Q: What does DFT-r2SCAN give for PbMgSnS<sub>3</sub> in #44?
A: The volume is 23.3 Å3/atom.